DFT results

According to r²SCAN, AlZnAg2F7 weberite has a percent change of axes for 1 percent of volume (a) of 0.28, a percent change of axes for 1 percent of volume (b) of 0.27 and a percent change of axes for 1 percent of volume (c) of 0.44.
At the r²SCAN+rVV10 level, AlGaAg2Se4 (space group I-4) shows a percent change of axes for 1 percent of volume (a) of 0.26 and a percent change of axes for 1 percent of volume (c) of 0.47.